Sc3Si2 [P4/mbm]
functional: DFT-r2SCAN
bulk modulus B0: 95 GPa